Simulation summary

Rb2LiPdF6 (I4/mmm)
functional: r²SCAN
DOS effective mass m$_d$* of the conduction band: 12 m0
conduction band effective density of states N$_c$ at 300 K: 1.1e+21 per cm³
E(next same-spin CB) − E(lowest CB): 0.30 eV
m$_h$*: 6.0 m0
hole DOS mass m$_{dh}$: 6.7 m0
VB effective density of states at 300 K: 4.4e+20 per cm³

Ta3Au (P4/mmm)
functional: r²SCAN
unscreened free-electron (Drude) plasma energy: 4.91 eV
energy of the lowest-lying plasmon: 20.16 eV
−Re(ε)/Im(ε) at a wavelength of 633 nm: 0.31
α$_s$ (opaque sample): 38 %
visible light transmittance of a 10 nm film: 26 %
width of the energy range where the principal components of Re ε differ in sign: 0.00 eV

Nb3Au2 (I4/mmm)
functional: r²SCAN
wavelength of the reflectance dip: 650 nm
R at the reflectance dip: 54 %

trigonal O8 Pb1 V2 Zr1 (P-3m1, no. 164)
functional: r²SCAN
n(Pb 6s) per atom summed over filled states: 1.9
centroid of the occupied Pb 6s PDOS (E$_{VBM}$ = 0): -5.20 eV
n(Pb 6p) per atom summed over filled states: 0.7
centroid of the occupied Pb 6p PDOS (E$_{VBM}$ = 0): -2.97 eV
n(Zr 4d) per atom summed over filled states: 1.7
centroid of the occupied Zr 4d PDOS (E$_{VBM}$ = 0): -3.22 eV

MnTi2O5 (Cmcm)
functional: r2SCAN+U
magnetic moment: 0.00 μ_B/atom

tetragonal In9 Sn1 Y2 (P4/mmm, no. 123)
functional: r²SCAN
electronic density of states N(E$_F$) with SO coupling: 0.46 per eV per atom

SrTcO4F (C2/m)
functional: r²SCAN
r2SCAN gap without SOC: 3.36 eV

hexagonal Hf1 Nb1 Ni6 (P-6m2, no. 187)
functional: r²SCAN
mean Bader effective charge Q$_B$ of Hf: 1.64 e
mean Bader effective charge Q$_B$ of Nb: 1.30 e
mean Bader effective charge Q$_B$ of Ni: -0.49 e

CaMgGeO$_4$ olivine
functional: r²SCAN
EFG tensor eigenvalue V$_{zz}$ for Ca: 2.43 ×10²¹ V/m²
Ca-site field-gradient asymmetry parameter: 0.24
abs(C$_Q$) for Ca: 2.40 MHz
highest Ca NQR frequency: 0.511 MHz
EFG tensor eigenvalue V$_{zz}$ for Mg: -0.96 ×10²¹ V/m²
Mg-site field-gradient asymmetry parameter: 0.41

orthorhombic Au2 In3 Pt1 Sc2 Y1 (Amm2, no. 38)
functional: r²SCAN
G: 42.8 GPa
E: 113 GPa
Poisson ratio: 0.32
volumetric mass density: 9.82 g/cm3
K: 102 GPa
A^U: 1.7

Y2ZrIn (P4/mmm)
functional: r²SCAN
mean Bader effective charge Q$_B$ of Y: 1.23 e
mean Bader effective charge Q$_B$ of Zr: -1.02 e
mean Bader effective charge Q$_B$ of In: -1.44 e

monoclinic Ag1 B2 F8 (C2/m, no. 12)
functional: r2SCAN+rVV10
enthalpy of formation: -2.58 eV/atom